DFT results

crystal, space group, theory, cell volume per atom [Å3/atom]
RhCoFe2, P4/mmm, r2SCAN, 12.4
Mn3Li2F8, P-1, r2SCAN+U, 11.7